## AlN (aluminum nitride) (P6_3mc), ordered substitutional alloy with Sc occupying 1/8 of the Al sites, wurtzite structure, neutral Al7ScN8 cell of symmetry P3m1, in shear on (10-10) along [-12-10], other stresses relaxed
r2SCAN results
bond distance r_Al–N (bond with the largest elongation, shear strain 0%): 1.925 Å
bond distance r_Al–N (bond with the largest elongation, shear strain 1.4%): 1.928 Å
bond distance r_Al–N (bond with the largest elongation, shear strain 3.5%): 1.933 Å
bond distance r_Al–N (bond with the largest elongation, shear strain 7%): 1.941 Å
bond distance r_Al–N (bond with the largest elongation, shear strain 10.5%): 1.952 Å
bond distance r_Al–N (bond with the largest elongation, shear strain 14%): 1.963 Å